compound	space group	case	functional	remark	result
hydroxylated α-cristobalite SiO2(101) (single silanols, 4.9 OH/nm²)	-	Hf atom (in C2H3Cl2HfO2; bonded to 2 O and 2 Cl, and to 2 O of the surface) of the adsorbed product of the step O-HfCl3* + AcOH → O-HfCl2(OAc)* + HCl (earlier: HfCl4 binds at O-H and loses Cl as HCl), adsorbate coverage of 0.61 per nm²	HSE06 ΔSCF on r2SCAN+rVV10 geometries	not checked against measurements; the product may have lower forms; less sure for a transition metal in a compound	Hf 4f7/2 core-level shift with respect to Hf bound to 4 Cl atoms in gaseous HfCl4 -0.99 eV
bare α-Al2O3(0001)	-	reaction SiCl4 → SiCl3* + Cl* (dissociative adsorption), simulation box cross-sectional area: 1.37 nm2	HSE06-D3(BJ)//r2SCAN+rVV10	r2SCAN+rVV10 missed its lab check on barriers	barrier height ΔE‡ referenced to the adsorbed reactant state 0.77 eV; energy of the transition state with respect to the infinitely separated reactants -0.12 eV; activation barrier for the reverse reaction 1.96 eV; largest energy rise from any state to any later state along the reaction coordinate 0.77 eV
the reactant complex of the gas-phase reaction Mo(MeCp)(CO)2(NO) + Si(NH2)4 → Mo(NHSi(NH2)3)(CO)2(NO) + MeCpH	-	singlet; second reactant: a molecular model of an amino group; surface modeled: silicon nitride; MeCpH: 1-methylcyclopentadiene	PBE0-D3(BJ)//ωB97X-D3(BJ)	not checked against measurements	298 K enthalpy referenced to the isolated reactants -23.9 kJ mol⁻¹
amorphous In-Zn-O with In:Zn = 5:1	-	O atom (neighbours In at 2.05 Å (which has 5 O), In at 2.08 Å (5 O), In at 2.09 Å (5 O)), no defects, quench #4, broadening = 1 eV, energy calibrated to expt. ZnO peak	r2SCAN with half a core hole	such values missed their lab check; a learned potential made the glass	O K-edge absorption threshold (taken at a cross-section of 0.25 Mb) 531.44 eV; O K-edge absorption centroid position in the 528–548 eV window 538.32 eV; O K-edge XAS peak position (1st of 3 peaks) 533.8 eV; O K-edge XAS peak position (peak 2 of 3) 535.8 eV; E_peak (O K-edge absorption, peak 3 of 3) 544.5 eV
hydroxylated rutile SnO2(110) with 4.7 on-top OH and 4.7 bridging OH per square nanometre	-	reaction O-H* + InCp → O-In* + CpH (first ligand exchange), slab model with a 1.29 nm² lateral cell	rev-vdW-DF2//r2SCAN+rVV10	r2SCAN+rVV10 missed its lab check on barriers; a higher saddle may lie on the way; sensitive to the slab's thickness; the path was followed in a higher electronic state	forward reaction barrier from the adsorbed state 1.23 eV; TS energy vs. separated reactants -0.32 eV; backward barrier from the adsorbed products 0.47 eV
ruthenium monosilicide	Pm-3m	compressed along the [110] axis, cell otherwise free to relax	RPBE	not checked against measurements; in r2SCAN an instability sets in before the peak	ideal strength in compression (first peak of true stress vs. strain) 37.2 GPa; nominal compressive strain at the stress maximum 13.1 %
pristine Mo(110)	-	band of the rock of CH3 bonded to N (the highest in wavenumber of 4 such; one mode per cell) at the reacting site before the step NMe2* + H* → HNMe2 (earlier: HNMe2 dissociates at a bond to H), computational cell 1.1 nm² in area	GGA-PBEsol	not checked against measurements	IIR per cell (E ⊥ surface) 5.9 km/mol
amorphous Ga-Zn-O with Ga:Zn = 1:1	-	Ga atom (bonded to 4 O at 1.80 to 1.84 Å), defect-free, melt-quenched sample 8	r²SCAN	such values missed their lab check; a learned potential made the glass	⁷¹Ga quadrupole coupling constant (C_Q) -7.7 MHz; asymmetry parameter of the nuclear quadrupole interaction 0.84
m-hafnium oxide	-	W–vacancy defect pair (W_Hf–V_O), charge -1, spin 3/2, on the O site with 3 Hf at a mean 2.08 Å, about C1 symmetry, nucleus: Hf with 7 O at 2.05 to 2.25 Å, 3.31 Å from the atom with the most spin	DD-PBE0 on HSE06 geometries	hardly checked against measurements for such a metal; the isotropic part lacks core polarization	isotropic hyperfine coupling constant of ¹⁷⁷Hf 5.33 MHz; ¹⁷⁷Hf dipolar HFC A_dip (A∥ = A_iso + 2A_dip) -0.16 MHz
amorphous phase of In-Ga-Zn-O with 3:2:1 cation stoichiometry	-	O atom (bonded to 2 In and 2 Ga at 1.88 to 2.39 Å), defect-free, melt-quenched sample 4	r²SCAN	such values missed their lab check; a learned potential made the glass	NQCC C_Q for ¹⁷O -2.38 MHz; asymmetry parameter of the nuclear quadrupole interaction 0.60
hexagonal SiC (4H, P6₃mc) with 1.3×10²¹ V atoms/cm³ occupying 2.78% of the C positions	-	periodic array of neutral dopants, hexagonal site beside 4 Si, at the undoped r2SCAN lattice, site symmetry m, no SOC	LAK on r2SCAN geometries	not checked against measurements; another form is close in energy, and other methods may prefer it	mean position of the minority-spin V d resonance in the conduction band with respect to the valence band top 3.86 eV; lower edge of the minority-spin V d resonance in the conduction band relative to the valence band maximum 3.15 eV; top of the minority-spin-channel V d band inside the conduction band, referenced to the VBM 4.90 eV; occupation of the minority-spin V d state in the CB 0.0 %; V-projected weight of the minority-spin V d level within the conduction band 43 %
H-capped Ge(111) (H:Ge = 1:1 in the top layer) carrying 21.7 adsorbed O per nm²	-	removal of one surface atom as Ge(g), periodic surface cell, 1.25 nm² in area	HSE06//r2SCAN+rVV10	not checked against measurements; a rebuilt layer, which a real surface needn't reach; an upper bound	lowest removal energy found among the sites, with any ligands supplied by the surface 5.21 eV
the aqueous cleavage of the Si-N bond of Si(NHSiH3)F2-NHSiH3 (a cluster model of silicon nitride) by HF2⁻	-	3 further explicit waters, etchant at 1 mol/L, associative path	PBE0-D3(BJ)/SMD//B3LYP-D4	this method missed its lab check	ΔG(INT3, adduct) vs. separated reactants at 25 °C 6.5 kJ mol⁻¹
AlN(0001) 2×2 (N adatoms, H-covered)	-	neutral B atom on Al's site, slab model with a 1.00 nm² lateral cell	RPBE//r2SCAN+rVV10	r2SCAN+rVV10 missed its lab check	segregation energy to a covered site of the outermost atomic layer from the fifth (negative values favor segregation) -0.97 eV
wurtzite AlN	P63mc	Ga on Al's site next to Li on Al's site, charge +1, spin 3/2, about Cs symmetry, nucleus: Al with 4 N at 1.87 to 1.89 Å, 1.89 Å from the atom with the most spin, mean of 2 alike	HSE	the isotropic part lacks core polarization	principal ²⁷Al hyperfine coupling of smallest magnitude -7.98 MHz; intermediate-magnitude principal value of the ²⁷Al hyperfine tensor -9.08 MHz; largest-magnitude principal value of the ²⁷Al hyperfine tensor -9.24 MHz
diamond cubic Si	Fd-3m	interstitial Si, net spin 0 μB at charge +2 and 1 μB at charge +1	DD-r2SCAN + one-dimensional multiphonon theory with HSE06 coupling	one charge is never the lowest (negative U); such values missed their lab check badly, and real capture can be far faster	hole trapping cross-section at 300 K, direct multiphonon mechanism, trap charge +1 before capture 9.6e-18 cm²
(0001) face of ruthenium with 25% of its hcp hollows filled by oxygen in a 2×2 superstructure	-	C atom (bonded to H, 2 C and Zr; one of 5 alike) of intact adsorbed ZrCp(NMe2)3, adsorbate coverage of 0.99 per nm²	RPBE ΔSCF on r2SCAN+rVV10 geometries	not checked against measurements	core-level C 1s binding-energy shift (relative to C bonded to H, 2 C and Zr in gaseous ZrCp(NMe2)3, after adding the adsorbate-free surface's work function) -0.13 eV
amorphous phase of In-Ga-Zn-O with 10:1:1 cation stoichiometry	-	O atom (of a hydroxyl; neighbours Zn at 2.05 Å (which has 5 O), In at 2.26 Å (6 O), In at 2.27 Å (6 O); H at 0.968 Å; 0.97 Å from the defect) at interstitial H (charge +1; as a hydroxyl; nearest metals Zn at 2.5 Å, In at 2.7 Å, In at 2.8 Å, In at 2.8 Å and In at 3.4 Å), broadening of 1 eV, energy axis shifted so the ZnO peak matches experiment	r2SCAN with half a core hole	not checked against measurements; a learned potential made the glass	O K-edge XAS peak cross-section (1st of 2 peaks) 1.22 Mb; cross section at the 2nd of 2 maxima in the O K-edge NEXAFS 1.09 Mb
reaction Rh(acac)(cod)* → Rh(cod)* + acac* on Rh(111) precovered with 2.5 CH3 per nm²	-	1.57 nm² cell, acac: acetylacetonate, cod: 1,5-cyclooctadiene	r2SCAN+rVV10//rev-vdW-DF2	the same calculation in rev-vdW-DF2 missed its lab check on clean surfaces' barriers; the layer rearranges into a higher form than its reference, and a lower one may exist; the search may have missed a lower arrangement of the layer; DFT didn't follow the whole path; the slab's lower magnetic state isn't used; the clean surface's value is doubtful	coverage-induced shift of the transition-state energy from its clean-surface value, both relative to the gas phase 0.52 eV
amorphous InGaZnO4 with 6.9 OH groups/nm²	-	N atom (in C6H19N3OTa; bonded to 2 C and Ta, and to Ga of the surface) of the adsorbed product of the step O-Ta(NMe2)4* + H2O → O-Ta(NMe2)3(OH)* + HNMe2 (earlier: Ta(NMe2)5 binds at O-H and loses NMe2 as HNMe2), adsorbate coverage of 0.86 per nm²	r2SCAN ΔSCF on r2SCAN+rVV10 geometries	not checked against measurements; one small patch, and a learned potential made the glass; the surface is metastable, as it has a lower form; the product may have lower forms	shift of the N 1s binding energy relative to N bonded to 2 C and Ta in gaseous Ta(NMe2)5, mean over 5 alike atoms 0.30 eV; ΔBE_initial(N 1s) vs. N bonded to 2 C and Ta in gas-phase Ta(NMe2)5, 5-atom mean 1.04 eV; screening contribution to the N 1s binding-energy shift relative to N bonded to 2 C and Ta in pentakis(dimethylamido)tantalum vapour, averaged over 5 such atoms -0.74 eV
zincite (zinc oxide)	-	Cu–S defect pair (Cu_Zn–S_O), charge 0, spin 1/2, about Cs symmetry, nucleus: O with 3 Zn at 1.94 Å and 1 Cu at 2.12 Å, 2.12 Å from the atom with the most spin	r2SCAN on HSE06 geometries	-	¹⁷O CQ 1.91 MHz; net spin within the atom's Voronoi cell 0.006 electrons
amorphous phase of In-Ga-Zn-O with 1:2:1 cation stoichiometry	-	O atom (neighbours Ga at 1.82 Å (which has 4 O), Ga at 1.87 Å (4 O), In at 2.27 Å (6 O); 2.66 Å from the defect) at an O vacancy (charge +2; the missing O was bonded to 2 Ga and 1 Zn; nearest metals Ga at 2.5 Å, Zn at 2.7 Å, Ga at 2.7 Å, Ga at 2.9 Å and Ga at 3.1 Å), broadening of 1 eV, energy axis shifted so the ZnO peak matches experiment	LAK with a full core hole on r2SCAN geometries	not checked against measurements; a learned potential made the glass	O K-edge XAS peak cross-section (1st of 2 peaks) 1.19 Mb; cross section at the 2nd of 2 maxima in the O K-edge NEXAFS 0.93 Mb
α-AlF3 (01-12) surface with one additional AlF3 unit on it	-	ligand transfer F* + Si(CH3)3(NMe2) → NMe2* + SiF(CH3)3, which hands NMe2 to the added Al atom (originally bonded to 5 F), periodic surface cell, 1.92 nm² in area	HSE06-D3(BJ)//r2SCAN+rVV10	r2SCAN+rVV10 missed its lab check on barriers	intrinsic barrier from the adsorbed state 1.45 eV; ETS relative to the separated reactants 0.04 eV; reverse barrier (from the adsorbed state) 0.94 eV
BN	P63/mmc	layered hexagonal structure, in tension along [2-1-10], other stresses relaxed	r2SCAN+rVV10	-	lateral strain ε_lat parallel to [0001] at 15% axial extension -1.5 %; lateral strain ε_lat parallel to [0001] at 17.5% axial extension -2.7 %; lateral strain ε_lat parallel to [0001] at 18.8% axial extension -2.3 %; lateral strain ε_lat parallel to [0001] at 20% axial extension -2.9 %; lateral strain ε_lat parallel to [0001] at 22.5% axial extension -4.0 %